According to r²SCAN+rVV10 with HSE06 band edges, orthorhombic SrGa$_2$Te$_4$(010) contacted by orthorhombic PdSi(011) (remark: this method failed a lab check: a barrier's change between two metals on one substrate) has an electron injection barrier of -0.00456 eV and a hole injection barrier of 0.851 eV.

According to r²SCAN+rVV10, Fm-3m BaO(100) on P42/mmc PtS(110) has a separation work of 0.868 J m-2, a shortest film–substrate distance of 1.99 angstrom and a potential step due to the interface dipole of -2.70 eV.